Li2MoTcO6 in R3
functional: r²SCAN+U
ρ: 5.03 g/cm3
signed distance to the hull of all other phases (positive above): 73 meV/atom

MgRe$_4$Si$_2$ in P4$_2$/mnm
functional: DFT (PBEsol)
E$_f$: -0.18 eV/atom

ordered HgSe$_{0.25}$S$_{0.75}$ in Pm
functional: HSE06 hybrid DFT
computed direct gap E$_g$^dir: 2.66 eV

RbAgTe in P4/nmm
functional: DFT (PBE)
E$_f$: -0.60 eV/atom